Computed values

According to r2SCAN, KDy(SeO₄)₂ (space group #147) has an energy of formation of -1.7 eV per atom.
At the r2SCAN+U shifted to the HSE06 gap level, Cs₅CaNi₄F₁₅ (cesium calcium nickel fluoride) (space group #194) shows a refractive index at long wavelengths of 1.54, an electronic permittivity of 2.37, a refractive index at 589 nm of 1.55, a birefringence at long wavelengths of 0.010, a birefringence at 589 nm of 0.010 and a Abbe number of 79.
According to r2SCAN, the Ti-Cu-Zn-Sn compound TiCuZnSn (space group #47) has an interband ε2 (3 eV) of 13 and an interband ε2 (5 eV) of 13.
At the r2SCAN level, Cu₂HfTeSe₂ (space group #12) shows an elastic constant (C46) of 0.7 GPa.
According to r2SCAN, Ba₂InGaO₅ (barium indium gallium oxide) (space group #74) has a mean Bader basin volume (Ba) of 23.5 Å³, a mean Bader basin volume (In) of 11.5 Å³, a mean Bader basin volume (Ga) of 9.2 Å³ and a mean Bader basin volume (O) of 14.8 Å³.
According to r2SCAN+rVV10, Tl2Tb2HfS6 (space group C2/m) has an energy of formation of -1.7 eV per atom.
According to r2SCAN, the Sr-Ir-Al compound SrIrAl₂ (space group #166) has a field gradient Vzz (Sr) of -4.21 ×10²¹ V/m², a field gradient's asymmetry (Sr) of 0.00, a quadrupole coupling size (Sr) of 31.1 MHz, a highest NQR line (Sr) of 5.18 MHz, a field gradient Vzz (Al) of 4.96 ×10²¹ V/m² and a field gradient's asymmetry (Al) of 0.00.
At the r2SCAN level, Rh2NbGa (space group I4/mmm) shows a mean Bader basin volume (Rh) of 16.8 Å³, a mean Bader basin volume (Nb) of 12.6 Å³ and a mean Bader basin volume (Ga) of 12.6 Å³.
According to r2SCAN + SOC, NiPd5Zn4 (space group P4/mmm) has an orbital moments (spins along c, Ni) of 0.097 μB and an orbital moments (spins along a, Ni) of 0.081 μB.
According to r2SCAN, LaIrGeO (space group #129) has a calculated band gap of 0.0 eV.
According to r2SCAN+U, Tl3UF8 (space group I4/mmm) has a site moments (U) of 0.88 μB.
At the r2SCAN level, BaAl₄S₇ (barium aluminum sulfide) (space group #31) shows an elastic constant (C44) of 20.3 GPa, an elastic constant (C55) of 18.7 GPa and an elastic constant (C66) of 15.8 GPa.
At the r2SCAN+rVV10 level, Ta₂PtSe₄S₂ (space group #12) shows a mean interband ε2 from 800 to 2500 nm of 4.2.
According to r2SCAN, alpha-Na₃Sc₂(PO₄)₃ has a mean Bader charge (Na) of 0.90 e, a mean Bader charge (Sc) of 2.22 e, a mean Bader charge (P) of 3.89 e and a mean Bader charge (O) of -1.57 e.
According to r2SCAN, PbY2O4 (space group Fd-3m) has an energy of formation of -3.0 eV per atom.
According to r2SCAN, Zr3Ni2PdZn3 (space group P-62m) has a shear modulus of 50.3 GPa, a Young's modulus of 135 GPa, a Poisson ratio of 0.34, a density of 7.99 g/cm³, a hydrostatic bulk modulus of 142 GPa and a universal anisotropy index of 0.62.
At the r2SCAN level, the Pd-Au-Bi compound Pd₁₅AuBi₄ (space group #123) shows an electrons per atom (filled shells, Pd 4d) of 9.3, a band centre from the Fermi level (filled shells, Pd 4d) of -2.74 eV, an electrons per atom (filled shells, Au 5d) of 9.7, a band centre from the Fermi level (filled shells, Au 5d) of -3.94 eV, an electrons per atom (filled shells, Bi 6s) of 1.7 and a band centre from the Fermi level (filled shells, Bi 6s) of -11.47 eV.
According to r2SCAN, Pd₈In₂Ge (palladium indium germanide) (space group #71) has an interband ε2 (0.5 eV) of 93, an interband ε2 (0.75 eV) of 51, an interband ε2 (1 eV) of 31, an interband ε2 (1.25 eV) of 25, an interband ε2 (1.5 eV) of 23 and an interband ε2 (2 eV) of 16.
At the r2SCAN level, PdPtAgAl (space group P4mm) shows a permittivity at 633 nm (ε1) of -11 and a permittivity at 633 nm (ε2) of 13.
According to r2SCAN+U, MgNiCo₂O₆ (magnesium nickel cobalt oxide) (space group #2) has a hole mass (at 13° from [1−10]) of 3.1 m_e and a hole mass (at 7° from c) of 3.9 m_e.
At the r2SCAN+rVV10 level, TlAg₂TcBr₈ (thallium silver technetium bromide) (space group #2) shows a states at Fermi level with spin-orbit coupling of 0.12 per eV per atom.
According to r2SCAN + SOC, K₂Sb(SO₄)F₃ (space group #19) has a valence spin splitting of 0.00 meV and a conduction spin splitting of 10 meV.
According to HSE06, MgSeO₄ (space group #62) has a calculated least direct gap of 5.72 eV and a calculated band gap with spin-orbit coupling of 5.63 eV.
According to r2SCAN, LaRh4Sn6 (space group I-42m) has a plasma frequency of 2.82 eV, a rms Fermi velocity of 4.45 ×10⁵ m/s, a resistivity times mean free path of 28.5 ×10⁻¹⁶ Ω m², a lowest plasma frequency of 1.88 eV, a highest plasma frequency of 3.19 eV and a resistivity times mean free path along best axis of 23.0 ×10⁻¹⁶ Ω m².
According to r2SCAN, Sc₂(CO₃)₃ (space group #199) has a distance to the next valence band of 0.00 eV.
According to HSE06, C₁₇H₁₇BrO₃ (space group #2) has a calculated band gap of 4.6 eV.
According to r2SCAN, Y₅Co₂Si (yttrium cobalt silicide) (space group #140) has a largest spin moment within a sphere of 1.37 μB and a best other order less best altermagnet of -60 meV per magnetic atom.
At the r2SCAN level, the Mg-Rh-Ga compound MgRhGa₂ (space group #14) shows an interband ε2 (0.5 eV) of 67, an interband ε2 (0.75 eV) of 39, an interband ε2 (1 eV) of 33, an interband ε2 (1.25 eV) of 28, an interband ε2 (1.5 eV) of 21 and an interband ε2 (2 eV) of 23.
At the r2SCAN level, La₂Zn₂N₃ (lanthanum zinc nitride) (space group #12) shows a calculated band gap of 0.0 eV.
At the r2SCAN level, Nb₅GaB₂ (niobium gallium boride) (space group #140) shows a mean interband ε2 from 800 to 2500 nm of 39.
At the r2SCAN level, the Ti-Pd-Sn compound TiPd₈Sn₂ (space group #12) shows a volume of 16 Å³ per atom.
At the r2SCAN level, the Mg-Pt-Ag compound Mg₄Pt₂Ag (space group #166) shows a shear modulus of 35.0 GPa, a Young's modulus of 92.7 GPa, a Poisson ratio of 0.33, a density of 7.85 g/cm³, a hydrostatic bulk modulus of 88.1 GPa and a universal anisotropy index of 0.03.